crystal, system, functional, remark, result
interstitial H in amorphous InGaZnO4, mean over sites, DD-PBE0, "a learned potential made the glass; not checked against measurements; leaves out levels buried in the valence band, so may be too shallow; some of its traps are shallow in r2SCAN, and may ionise in a larger cell", "filled Kohn-Sham defect level relative to the conduction band minimum (charge -1, as a hydroxyl beside two trapped electrons) -1.71 eV"
interstitial H in amorphous In-Ga-Zn oxide (In:Ga:Zn = 3:1:1), mean over sites, HSE, "a learned potential made the glass; not checked against measurements; leaves out levels buried in the valence band, so may be too shallow; some of its traps are shallow in r2SCAN, and may ionise in a larger cell", "filled Kohn-Sham defect level relative to the conduction band minimum (charge -1, as a hydroxyl beside two trapped electrons) -0.71 eV"
O vacancy occupied by a single H atom in amorphous In-Ga-Zn-O (In:Ga:Zn = 4:2:3), mean over 3 sites with 1 In + 1 Ga + 1 Zn around the site, HSE, "a learned potential made the glass; not checked against measurements; leaves out levels buried in the valence band; some of its traps are shallow in r2SCAN, and may ionise in a larger cell", "position of the filled Kohn-Sham defect state relative to the CBM, q = -1 -0.80 eV"
an O vacancy holding one H in amorphous In-Ga-Zn oxide (In:Ga:Zn = 5:1:6), mean over sites, HISS, "a learned potential made the glass; not checked against measurements; leaves out levels buried in the valence band, so may be too shallow; some of its traps are shallow in r2SCAN, and may ionise in a larger cell", "position of the filled Kohn-Sham defect state relative to the CBM, q = -1 -1.03 eV"